Within GGA-PBEsol, Ge2Sn2S3Se (Pm) is found to have a θ_D from elastic constants of 280.4 K. BaAgI3 (C2/m) was studied in GGA-PBEsol, where its θ_D from elastic constants equals 118.5 K. PbB2HfSe6 (R-3) was studied in GGA-PBEsol, where its θ_D from elastic constants equals 209.0 K. BaSrCd2O2S2 (P3m1) was studied in GGA-PBEsol, where its θ_D from elastic constants equals 252.4 K. Ir4PdAuZn6 (I4/mmm) was studied in PET-MAD-S 1.6 (machine-learned potential), where its θ_D from elastic constants equals 301.1 K. Within r²SCAN, Pd2AlSn3 (Pn-3m) is found to have a θ_D from elastic constants of 226.6 K. Y2NiZnSi2 (Pmm2) was studied in HSE, where its θ_D from elastic constants equals 407.7 K. KCu3S2 (P-3m1) was studied in GGA-PBEsol, where its θ_D from elastic constants equals 209.7 K. Zn5S4Te (I-4m2) was studied in LDA, where its θ_D from elastic constants equals 325.0 K. Ca2Rh2Hg (Immm) was studied in GGA-PBEsol, where its θ_D from elastic constants equals 241.9 K. Within GGA-PBEsol, Mg2GeO4 (Imma) is found to have a θ_D from elastic constants of 645.1 K. Within GGA-PBEsol, Nb3MoCN2 (Imm2) is found to have a θ_D from elastic constants of 654.9 K.